## amorphous InGaZnO_x (In/Ga/Zn molar ratio 2/3/1), O atom (bonded to 2 In and 1 Ga; to 2 In and 2 Ga without the defect; 3.11 Å from the defect) at interstitial H (charge +1; as a hydroxyl; nearest metals Ga at 2.6 Å, Zn at 2.6 Å, In at 2.7 Å, In at 2.7 Å and In at 2.7 Å)
HSE06 on r2SCAN geometries results
remark: such values missed their lab check; a learned potential made the glass; the structure isn't a minimum in HSE06; includes a lasting rearrangement of the glass
C_Q(¹⁷O): 5.68 MHz